DFT results

Formula & Space group & Case & Method & Density of states within about 0.4 eV of the Fermi level [states/eV per atom] & Spin polarisation near the Fermi level [%] & Net spin moment of the cell [μB] & Largest spin moment on one atom [μB] \\
\hline
CrNi7 & Fm-3m & Ag substituting for Ni (next to 12 Ni), 1 in 28 & GGA-PBEsol & 1.547 & -5.42 & 17.66 & 1.963 \\